Computed values

| crystal | space group | case | method | result |
|---|---|---|---|---|
| YPd14Au | P4/mmm | 197Au Mössbauer spectrum | r2SCAN meta-GGA | Au quadrupole splitting 0.16 mm/s; Vzz at the Au nucleus 1.51 ×10²¹ V/m²; electric field gradient asymmetry η at the gold nucleus 0.00 |
| Y5Ir2Zn | I4/mcm | Ir-193 Mossbauer data | r2SCAN meta-GGA | Ir quadrupole splitting -2.39 mm/s; Vzz at the Ir nucleus -15.4 ×10²¹ V/m²; electric field gradient asymmetry η at the iridium nucleus 0.21 |